DFT results

| compound | system | theory | remark | result |
|---|---|---|---|---|
| N on O's site in amorphous InGaZnO4 of low density (5.24 g/cm³) | at an O site originally bonded to Ga at 1.86 Å, Ga at 1.90 Å, Zn at 2.03 Å, Zn at 2.27 Å, Fermi level at the conduction band minimum, against ½N2 and ½O2 | DFT (r2SCAN) | a learned potential made the glass; not checked against measurements, and a related check on crystals missed; one site in one model; includes a lasting rearrangement of the glass; the holes would rather be in the valence band | charged-state formation energy (q = +1) 6.02 eV |
| gaseous dichlorobis(cyclopentadienyl)hafnium (HfCp2Cl2) | C atom (bonded to H, 2 C and Hf; one of 10 alike), gas phase, single molecule | r2SCAN ΔSCF on r2SCAN+rVV10 geometries | its lab check passed, but lacked some of these elements | vacuum-referenced C 1s core-level binding energy calibrated against one experimental peak 290.55 eV; C 1s XPS peak shift in binding energy, referenced to C with 4 bonded H neighbours in CH₄ vapour -0.30 eV; initial-state part of BE(C 1s) − BE(1s of C bonded to 4 H in CH₄ gas) 1.33 eV; screening term in ΔE_B(C 1s) relative to C bound to 4 H in CH₄(g) -1.63 eV |
| amorphous In-Ga oxide (In:Ga = 1:2) | In atom (bonded to 7 O at 2.05 to 2.56 Å), defect-free, quenched sample 1 | r2SCAN with semicore states | such values missed their lab check, which had only other elements; a learned potential made the glass; the sign means little, as η is near 1 | indium-115 quadrupolar coupling C_Q 160 MHz |
| a bilayer of WSSe (Se-W-S from the bottom) on WSSe (S-W-Se from the bottom) midway between AbA BcB and AbA CaC stacking | sites lettered from the bottom, anions in capitals | optB86b-vdW | not checked against measurements; sensitive to the choice of valence shells | energy relative to AbA BcB stacking 13.89 meV per unit cell; interlayer distance between facing atomic planes 3.359 Å |